DFT results

DFT (PBE) run on orthorhombic Al2InN3 (Immm) (remark: without LO-TO splitting) finished: highest Γ-point phonon frequency = 646 cm-1
PBE+U run on BaYCr3O7 (Cmm2) finished: magnetic moment = 0.75 μB per atom
PET-OMat-S (machine-learned potential) run on Heusler MnRh2Ge (remark: without LO-TO splitting) finished: highest Γ-point phonon frequency = 229 cm-1
HSEsol run on trigonal vanadium dibromide (P-3m1) (remark: not the ground state) finished: magnetic moment = 1.00 μB per atom